Calculated properties

Ta<sub>3</sub>TiVC<sub>5</sub> (No. 160), Zr atom occupying a Ta lattice site (Zr<sub>Ta</sub>) (site 3 of 3), 1 in 12 / TM (remark: doubtful: the cells may differ in a second way, such as a distortion that only some of them made, so their differences needn't come from the stated change) / N(E) within ~0.4 eV of E<sub>F</sub>: 0.327 states/eV per atom
NbW<sub>2</sub>B<sub>6</sub> (No. 166) / PET-OMAD-S (machine-learned potential) / bulk modulus K: 284 GPa
3C-silicon carbide, vanadium atom occupying a Si lattice site, 6.25% V / r²SCAN / total magnetization of the cell: 1 Bohr magnetons / maximum site-projected spin moment: 0.838 Bohr magnetons
In<sub>4</sub>PAsSb<sub>2</sub> (No. 115), neutral As antisite on the P site (AsP), 32-atom cell / PBEsol+D3 / theoretical electronic gap between occupied and empty levels: 0.000 eV
Hf2Co6B (Fm-3m), (111) surface, 4.3 Å film / GGA-PBEsol / magnetic moment per atom: 0.46 μ_B/atom
InGa2Te2Se (Cm), sheet, 1 layer / PBEsol+D3 / CBM depth below vacuum: 3.78 eV
Au<sub>2</sub>InSn<sub>3</sub> (No. 187), neutral Sn antisite on the In site (SnIn), 36-atom cell / WC / N(E) within ~0.4 eV of E<sub>F</sub>: 0.433 states/eV per atom
PdAg<sub>8</sub> (No. 139), (100) face, 8.6 Å film / HISS (remark: doubtful: it includes the strain energy of another functional's geometry) / surface energy γ: 0.98 J/m²
AcMnOTe<sub>2</sub> (No. 12), neutral interstitial H atom (H<sub>i</sub>), 30-atom cell / GGA-PBEsol (remark: not the ground state) / maximum host-atom displacement Δr<sub>max</sub>: 0.171 angstrom
MgAu<sub>5</sub>Cu<sub>4</sub> (No. 123) / GGA-PBEsol / N(E) within ~0.2 eV of E<sub>F</sub>: 0.311 states/eV per atom / C<sub>11</sub>: 143.8 GPa / C<sub>12</sub>: 150.9 GPa / C<sub>13</sub>: 137.7 GPa / C<sub>33</sub>: 168.7 GPa / C<sub>44</sub>: 66.40 GPa
R-niobium pentoxide (No. 12), Si atom occupying an O lattice site (SiO) (next to 2 Nb), 1 in 30 / r²SCAN / cell length a: 12.98 angstrom / unit cell dimension b: 3.787 angstrom / c: 4.034 angstrom / avg. dopant–NN distance (2 neighbors): 2.065 angstrom / per-atom volume change ΔV/V<sub>0</sub>: 0.944 %
Hf<sub>5</sub>Si<sub>3</sub> (No. 193), Sb atom occupying a Si lattice site (SbSi), 1 in 12 / MS1 (remark: doubtful: it includes the strain energy of another functional's geometry) / energy of substitution: 0.59 eV
KBaSb (F-43m) / LDA / theoretical widest DOS gap near the Fermi level E<sub>F</sub>: 1.037 eV / theoretical electronic gap between occupied and empty levels: 1.037 eV
Nb<sub>2</sub>Si (No. 140), (100) face, 12.3 Å film / HSE (remark: doubtful: it includes the strain energy of another functional's geometry) / surface energy γ: 3.22 J/m²
ordered Mg<sub>2.5</sub>Zn<sub>0.5</sub>Ga (No. 194), Li atom occupying a Mg lattice site (LiMg) (4-fold site), 1 in 30 / r²SCAN (remark: doubtful) / energy of substitution: -0.26 eV
Cu<sub>3</sub>Nb<sub>2</sub>O<sub>8</sub> (No. 2), vanadium atom occupying a Nb lattice site, 1 in 4 / GGA-PBEsol (remark: not the ground state) / cell length a: 5.129 angstrom / unit cell dimension b: 5.403 angstrom / c: 5.962 angstrom / avg. dopant–NN distance (6 neighbors): 1.937 angstrom / per-atom volume change ΔV/V<sub>0</sub>: -2.542 %
Ag<sub>2</sub>MnSnS<sub>4</sub> (No. 82), Pb atom occupying a Sn lattice site (PbSn), 1 in 4 / PBEsol+DMFT / long-time d-shell moment in the paramagnet (maximum over sites): 4.739 Bohr magnetons / largest instantaneous d-shell magnetic moment: 4.768 Bohr magnetons
Ca<sub>3</sub>Mg<sub>7</sub>Ag<sub>4</sub> (No. 12) / GGA-PBEsol / N(E) within ~0.4 eV of E<sub>F</sub>: 0.532 states/eV per atom
IrCu<sub>2</sub> (No. 164), Co atom occupying a Cu lattice site (CoCu), 1 in 18 / r²SCAN / N(E) within ~0.4 eV of E<sub>F</sub>: 0.668 states/eV per atom / spin polarisation of the electronic states near the Fermi level: -5.73 % / total magnetization of the cell: 2.365 Bohr magnetons / maximum site-projected spin moment: 1.977 Bohr magnetons
ScPt<sub>6</sub>Al (No. 123), neutral Al antisite on the Sc site (AlSc), 32-atom cell, from the pure elements / r²SCAN / formation enthalpy: 1.74 eV
TiPtTe<sub>4</sub> (No. 164) / HSE12s / N(E) within ~0.4 eV of E<sub>F</sub>: 0.294 states/eV per atom
LaCrF6 (Fm-3m) / optPBE-vdW (remark: doubtful) / direction-averaged hole mass m<sub>h</sub> (harmonic mean): 8.778 m_e
ordered ZnS<sub>0.4</sub>Se<sub>0.6</sub> (No. 8), Cu atom occupying a Zn lattice site (CuZn) (site 3 of 3), 1 in 15 / r²SCAN (remark: doubtful: the moment doesn't fit the electron count, so bands are partly filled on this k-mesh) / total magnetization of the cell: 0.557 Bohr magnetons / maximum site-projected spin moment: 0.185 Bohr magnetons
Zn<sub>3</sub>Mo<sub>2</sub>O<sub>9</sub> (No. 11), Bi atom occupying a Zn lattice site (BiZn) (site 2 of 3), 1 in 6 / SOGGA11 (remark: doubtful: differences from other cells or methods may come from unequal k-meshes, smearings or other settings) / maximum site-projected spin moment: 0.381 Bohr magnetons